Within harmonic transition-state theory on optB88-vdW//rev-vdW-DF2, the reaction SiH3N(C(CH3)(NCH3))(CH3)* → Me-amd* + SiH3* on Sc/Si-terminated ScSi(010) (axes c < a < b) (Me-amd: N,N'-dimethylacetamidinate) (remark: the same calculation in rev-vdW-DF2 missed its lab check on barriers; it probably has a faster way to split) is found to have a log10(kf/s⁻¹) at 200 °C of 12.1, a log10(kf/s⁻¹) at 300 °C of 12.4, a log10(kf/s⁻¹) at 400 °C of 12.6 and a log10 of the probability of reaction per surface impingement from the gas at 300 °C of 0.0.
the reaction CCCCC* → CCCC* + C* on Al-terminated RuAl(100) was studied in harmonic transition-state theory on r2SCAN+rVV10//rev-vdW-DF2 (remark: the same calculation in rev-vdW-DF2 missed its lab check on barriers; a much lower path may exist), where its log10(kf/s⁻¹) at 200 °C equals -7.8, its log10(kf/s⁻¹) at 300 °C equals -4.0, its log10(kf/s⁻¹) at 400 °C equals -1.4 and its log10 of the backward rate constant in site⁻¹ s⁻¹ at 300 °C and unit coverages equals 4.6.
the reaction CH3NH* → CH3N* + H* on Ni/Si-terminated NiSi(111) was studied in harmonic transition-state theory on RPBE//rev-vdW-DF2, where its log10(kf/s⁻¹) at 200 °C equals 3.4, its log10(kf/s⁻¹) at 300 °C equals 4.9, its log10(kf/s⁻¹) at 400 °C equals 5.9 and its log10 of the backward rate constant in site⁻¹ s⁻¹ at 300 °C and unit coverages equals 4.2.
the reaction MoCp2Cl2* + BH2* → MoCp2Cl* + BH2Cl* on Mo(110) was studied in harmonic transition-state theory on RPBE//rev-vdW-DF2 (remark: the barrier may be far too high, as the path may not begin at the reactant's lowest pose), where its common logarithm of the rate constant of the forward reaction in s⁻¹ per site, at 200 °C and unit coverages equals -4.5, its common logarithm of the rate constant of the forward reaction in s⁻¹ per site, at 300 °C and unit coverages equals -1.5, its common logarithm of the rate constant of the forward reaction in s⁻¹ per site, at 400 °C and unit coverages equals 0.7 and its log10 of the backward rate constant in site⁻¹ s⁻¹ at 300 °C and unit coverages equals -15.4.